Within HSE06, a (100) slab of SrMgAg (~9 Å thick, indexed on the ordered crystal's axes, outermost Ag replaced by Cu) is found to have a DOS near E_F (about ±0.2 eV) of 0.453 states/eV per atom.
The (110) surface of Ti2FeIr (Fm-3m) (6.4 Å film) was studied in PBEsol, where its WF equals 4.56 eV.
The (101) surface of Mn2Co4Ga2C (I4/mmm) (12.6 Å film) was studied in r2SCAN (remark: doubtful), where its E_surf equals 1.97 J m⁻².
The Fe(Ru) defect in Sc2RuAgC (P4/mmm) (1 in every 6 substituted) was studied in PBEsol, where its substitution energy equals 0.04 eV.
Within HSE06, the (100) TiMo8 surface (C2/m) (thickness t = 12.0 Å) (remark: doubtful: it includes the strain energy of another functional's geometry) is found to have an E_surf of 3.39 J m⁻².
Within r2SCAN, the (10-10) PdNi5 surface (P-62m) (thickness t = 7.5 Å) is found to have a WF of 4.19 eV.
Within vdW-DF-C09, the (010) ordered Hg0.5Zn0.5S surface (Pmc2_1) (thickness t = 6.9 Å) is found to have an E_surf of 0.46 J m⁻².
The (110) surface of Ir5CoAl4 (P4/mmm) (8.4 Å film) was studied in PBEsol, where its E_surf equals 2.28 J m⁻².